crystal, symmetry, system, functional, remark, work function [eV]
GaPt2Sc2, -, "(100) surface slab, thickness ≈ 8 Å, indices referred to the ordered cell, Sn substituted for the outermost Ga", optB88-vdW, -, 4.48
Ta4Nb2C5, C2/m, "(110) surface, 9.0 Å film", r²SCAN+SOC, -, 3.59
AgCu2Mg (1 0 0), #139, thickness t = 7.7 Å, DFT-PBEsol, "doubtful: the k-mesh, or the interpolation on it, may be too coarse", 4.06
CMo2N3Nb2 (1 1 0), #10, thickness t = 12.7 Å, WC, -, 3.19
tetragonal GeP (1 1 0), -, thickness t = 10.0 Å, BEEF-vdW, -, 4.53
CuNiTa (11-20), #187, thickness t = 10.3 Å, DFT-PBEsol, -, 4.87
SbScTe (0 1 0), #62, thickness t = 6.1 Å, optB88-vdW, -, 4.56
Hf5Co4Zn, P4/mmm, "(110) surface, 4.4 Å film", HISS, -, 4.13